DFT results

[PBEsol] NiSi₂ (No. 225), V_{Si} defect (remark: the same calculation in r2SCAN missed its lab check on diffusion in compounds; which defect holds an off-stoichiometry is unsure): diffusion activation energy Q, E_f + Em, stoichiometric composition at 300 °C = 2.02 eV
[RPBE//r2SCAN+rVV10] initially bare Si(100), with buckled dimers (p(2×2)), after adsorbing 16.9 F per nm², removal of one surface atom as SiF3(g), 1.18 nm² cell (remark: not checked against measurements; a rebuilt layer, which a real surface needn't reach; an upper bound): energy required for removal at the least strongly held site found, any ligands being taken from the surface = 1.34 eV
[ωB97M-V//ωB97X-D3(BJ)] the gas-phase ion-pair formation e⁻ + NbCl5(NH3) → NbCl5⁻ + NH3⁺ + e⁻ (remark: not checked against measurements): Eth (thermochemical, 0 K) = 7.80 eV
[scalar-relativistic CCSD(T)] N–Pd pair (neutral atoms, isolated), lowest electronic state found, relative to the separated-atom limit (remark: not checked against measurements): pair potential V(r) at r = 0.45 Å = 889.8 eV, pair potential V(r) at r = 0.5 Å = 661.9 eV, pair potential V(r) at r = 0.6 Å = 363.6 eV, pair potential V(r) at r = 0.7 Å = 198.6 eV, pair potential V(r) at r = 0.8 Å = 110.6 eV, pair potential V(r) at r = 0.9 Å = 63.04 eV
[r2SCAN] In-Ga-Zn oxide (amorphous, 2:1:1 metal atomic ratio), In atom (bonded to 5 O and 1 H; to 6 O without the defect; 2.28 Å from the defect) at interstitial H (charge -1; as H on metal; nearest metals In at 1.8 Å, In at 2.3 Å, Zn at 2.4 Å, Zn at 3.0 Å and Zn at 3.1 Å) (remark: such values missed their lab check, which had only other elements; a learned potential made the glass; usually not the lowest form at this charge): C_Q(¹¹⁵In) = 278 MHz, quadrupole asymmetry parameter η = 0.81
[HSE06-D3(BJ)//r2SCAN+rVV10] α-cristobalite SiO₂(101) with 4.9 single Si-OH groups per nm², reaction O-H* + Cu(acac)2 → O-Cu(acac)* + Hacac (first ligand exchange), surface cell area 1.63 nm² (remark: r2SCAN+rVV10 missed its lab check on barriers): surface reaction barrier from the adsorbed reactant, E_act = 0.37 eV, TS energy vs. separated reactants = -1.12 eV, Ea,rev (from adsorbed products) = 0.05 eV, overall kinetic barrier for reaction and desorption (largest cumulative climb between any state and a later one) = 1.50 eV
[harmonic transition-state theory on RPBE//rev-vdW-DF2] reaction Cu(C2H4)* → Cu* + C2H4* on Al-terminated θ-CuAl2(001): log10 of the forward rate coefficient in s⁻¹ at 200 °C = 9.1, log10 of the forward rate coefficient in s⁻¹ at 300 °C = 9.6, log10 of the forward rate coefficient in s⁻¹ at 400 °C = 9.9
[r2SCAN+rVV10] zinc blende AlN with Sb on 16.7% of the cation sites, stress-free, one quasi-random Al40Sb8N48 cell (remark: not checked against measurements): a-axis lattice constant = 4.492 Å
[r2SCAN+rVV10//rev-vdW-DF2] reaction SiN(C(CH3)(NCH3))(CH3)* → Me-amd* + Si* on Si-terminated MnP-type RhSi(011) (axes b < a < c), Me-amd: N,N'-dimethylacetamidinate (remark: not checked against measurements): energy of reaction with all species adsorbed separately = 0.17 eV
[HSE06 on r2SCAN geometries] amorphous indium-zinc oxide (1:3 In:Zn), O atom (bonded to 1 In and 3 Zn; 3.36 Å from the defect) at an O vacancy (charge 0; the missing O was bonded to 1 In and 3 Zn; nearest metals Zn at 1.8 Å, Zn at 1.8 Å, Zn at 1.8 Å, In at 2.2 Å and Zn at 3.1 Å) (remark: such values missed their lab check; a learned potential made the glass; includes a lasting rearrangement of the glass; the sign means little, as η is near 1): ¹⁷O quadrupolar coupling constant C_Q = -1.78 MHz
[DD-PBE0] F on O's site in amorphous In-Ga-Zn oxide (In:Ga:Zn = 5:1:6), at an O site originally bonded to Zn at 1.94 Å, Zn at 1.97 Å, Zn at 2.03 Å, In at 2.10 Å (remark: a learned potential made the glass; not checked against measurements; one site in one model): energy of the oxygen vacancy filling reaction with half a molecule of F₂ (defect charge 0 unfilled and +1 filled, Fermi level at the conduction band minimum, negative if favoured) = -4.62 eV, energy of the oxygen vacancy filling reaction with half a molecule of F₂ (defect charge +2 unfilled and +1 filled, Fermi level at the conduction band minimum, negative if favoured) = -4.62 eV
[ωB97M(2)//PBE0-D3(BJ)] the gas-phase reaction BH3(NH3) → BH3 + NH3 (remark: this method missed its lab check): bond dissociation enthalpy at 298 K = 118.4 kJ/mol
[r2SCAN+rVV10] non-crystalline Si₃N₄ with 4.3 surface NH₂ and 4.3 surface NH per square nanometer, reaction N-H* + Ru(tmm)(CO)3 → N-Ru(CO)3(tmm·H)* (Ru(tmm)(CO)3 = tricarbonyl(trimethylenemethane)ruthenium) at a full inhibitor layer of HCOOH (bound by HCOOH + NH2* → CHO2* + NH3; 4.3 per nm²), 1.16 nm² surface unit cell (remark: not checked against measurements; from a constrained structure, not a true saddle; its edge-sharing tetrahedra may be unusually reactive; one patch of a glass that a learned potential made; the slab has a lower form; the true top may be higher): apparent activation energy relative to the separated reactants = 0.83 eV, ETS − EIS, with the adsorbed state as initial state (IS) = 1.45 eV, transition-state destabilization by the inhibitor (positive if raised), inhibited minus uninhibited surface at their respective best sites = 0.45 eV
[one-shot HSE06 on r2SCAN+rVV10 orbitals and geometries] a free-standing (101) film of 6 cation layers cut from tetragonal (P42/nmc) HfO2, indexed on a 3.6 × 3.6 × 5.2 Å cell, bare, doped with 1 Mg for Hf and 1 O vacancy per 45 Å² cell, dopants in the second cation layer (remark: not checked against measurements; the doped film is only metastable): solution energy (taking up rock-salt MgO and giving off monoclinic HfO2) = 0.189 eV per Mg
[r2SCAN] non-symmetric 30° GB on (1̄ 5̄ 7)_1/(1 7̄ 5)_2 in TiSi₂ (Strukturbericht C54), a shortest, c longest (remark: not checked against measurements): grain boundary formation energy = 1.39 J m⁻²
[HSE06-D3(BJ) on r2SCAN+rVV10 geometries] antiparallel bilayer of MoSe2 in AbA AcA stacking, stacking notation starts at the bottom, capitals mark anions (remark: not checked against measurements; sensitive to the layer spacing, which this method didn't relax): relative energy with respect to AbA BaB stacking = 133.85 meV per unit cell
[r2SCAN on r2SCAN+rVV10 geometries] Si₀.₅Ge₀.₅(100)-(2×1):Cl with one Cl per dimer atom, surface Si atom (bonded to Cl and 3 Ge; 2.0 Å below the surface's top heavy atom) (remark: one random arrangement of the alloy): ground-state QTAIM charge of Si = 1.05 e, Bader charge on core-ionised Si, counting the hole's positive charge = 0.18 e
[DD-r2SCAN] GaInO₄Zn (No. 10), V_{O}-Hf_{In} associate, ordered cation arrangement, In site coordinated by 6 O (mean bond 2.19 Å), O site coordinated by 1 Ga + 3 In (mean bond 2.15 Å), magnetization 1 μB in the +2 charge state and 0 μB in the +1 charge state, metastable geometry in the +1 charge state (remark: one charge is never the lowest (negative U); the pair isn't bound at some charges): (1+/2+) thermodynamic transition level above the valence band edge = 3.22 eV, (1+/2+) thermodynamic transition level below the conduction band edge = 0.86 eV
[optB88-vdW//rev-vdW-DF2] reaction step Ta(NH)Cl(ad) → Ta(HCl)N(ad) over ε-TaN(101̄1) with nitrogen termination (remark: this method puts whole depositions too far uphill): energy of reaction with all species adsorbed separately = 2.37 eV
[PBEsol] Pca2_1 Hf₀.₅Zr₀.₅O₂:(Y,Ti) with 12.5% Y and 6.25% Ti on the cation sublattice and 3.12% charge-compensating V_O on the O sublattice, zero stress, one Hf₁₃Zr₁₃Y₄Ti₂O₆₂ special quasirandom structure (SQS) (remark: not checked against measurements; the polar phase is strongly distorted): bulk modulus K (VRH) = 204 GPa, arithmetic mean of the Voigt and Reuss shear moduli = 87 GPa
[optB86b-vdW on r2SCAN geometries] Rh (No. 225), vacancy-assisted lithium migration, replacing rhodium, with a rhodium-site vacancy as its partner (remark: the same calculation in r2SCAN missed its lab check on differences between solutes): Ea for diffusion, equilibrium cv = 3.65 eV, diffusion activation energy at constant vacancy concentration = 1.60 eV
[HSE06 + Boltzmann transport with a constant mean free path] filled skutterudite Co₄Sb₁₂Sn, r2SCAN-optimized geometry (remark: not checked against measurements): three-axis average of the transverse orbital MR at a field-mean free path product of 100 T nm = 3.6 %, three-axis average of the transverse orbital MR at a field-mean free path product of 1000 T nm = 69 %, orbital Δρ/ρ (B ∥ I, three-axis average, Bℓ = 100 T nm) = 1.9 %, orbital Δρ/ρ (B ∥ I, three-axis average, Bℓ = 1000 T nm) = 23 %
[r2SCAN+rVV10//rev-vdW-DF2] an adlayer of C2H5 on Pt(111), 1.29 nm² cell (remark: a forced packing, past saturation): average formation energy per adsorbate at a coverage of 10.1 nm⁻², relative to gas-phase CH₄ and H₂ = 2.10 eV
[RPBE//rev-vdW-DF2] reaction CO* → C* + O* on Si-terminated IrSi(011) (axes b < a < c) (remark: not checked against measurements): energy of reaction with all species adsorbed separately = 1.94 eV